DFT results

Q: What does PBEsol give for the (110) monoclinic LaCu₂F₆ surface in #12 (thickness t = 3.7 Å)?
A: The ionization potential is 5.2 eV.